DFT results

According to DFT-r2SCAN, TbSeO3Cl (Pnma) has a volume per atom of 18.9 Å³/atom.
According to MGGAC, a LaIrAl3(100) slab (No. 107) (8.6 Å thick) (remark: doubtful) has a mean density of states in a window of roughly ±0.2 eV centred on E_F of 0.563 states/eV per atom.
According to DFT-HSE06, Pt4Pd5Zn (No. 47) has a calculated band gap of 0.00 eV.
At the DFT-HSE06 level, the (11-20) surface of AcTlSe2 (R-3m) (9.0 Å film) shows an electron affinity of 2.18 eV.
At the DFT-r2SCAN level, Ba replacing Sr (Ba_Sr) in SrIn2SnO6 (No. 146) (1 out of 4) shows an energy of substitution of 0.61 eV.
At the DFT-PBEsol level, a (001) film of ZrTiSn (approximately 8 Å thick, indexed in the ordered unit cell, with Ga on the outermost Sn sites) shows a mean density of states in a window of roughly ±0.2 eV centred on E_F of 1.218 states/eV per atom, a spin polarisation of the electronic states near the Fermi level of 0.24 % and a max. atomic spin moment m_s of 0.552 Bohr magnetons.
According to DFT-HSE06, a europium dihydride(001) slab (No. 62) (13.8 Å thick) has an E_vac − E_VBM of 2.65 eV.
According to DFT-PBEsol, a neutral missing Pd atom (v_Pd) (site 1 of 2) in Pd2Ni12Ge7 (No. 174) (calculated in a cell of 42 atoms) has a mean density of states in a window of roughly ±0.4 eV centred on E_F of 0.503 states/eV per atom.
According to DFT-PBEsol, a zirconium monosulfide(100) slab (No. 129) (8.9 Å thick) has a surface formation energy of 1.35 J/m^2.
At the DFT (LDA) level, Na substituting for Ti in TiCr2 (Fd-3m) (1 in 8) shows a mean density of states in a window of roughly ±0.4 eV centred on E_F of 0.941 states/eV per atom.
According to DFT-r2SCAN, Sr9In3O2 (No. 147) has a lattice parameter a of 7.484 Å and a cell length c of 9.162 Å.
According to PET-OMat-S (machine-learned potential), S replacing Se (S_Se) (next to 1 Cd, 2 Hg and 1 Zn) in Cd2HgZn3Se6 (No. 8) (1 out of 18) has an energy of substitution of -0.02 eV.
At the vdW-DF3-opt1 level, Ti2SiO6 (No. 9) (remark: doubtful: it includes the strain energy of another functional's geometry) shows a SiO2–TiO2 mixing energy (C2/c endmembers as reference) of 8.169 meV/atom.
According to HSE12s, pentacopper silicide (No. 189) has a mean density of states in a window of roughly ±0.2 eV centred on E_F of 0.256 states/eV per atom.
According to HISS, chromium thiochloride (No. 156) has a magnetic moment per atom of 1.00 Bohr magnetons per atom.
According to optPBE-vdW, Mg substituting for Sc in NaScP2S6 (Fdd2) (1 in 4) (remark: doubtful: it includes the strain energy of another functional's geometry) has an energy of substitution of 2.97 eV.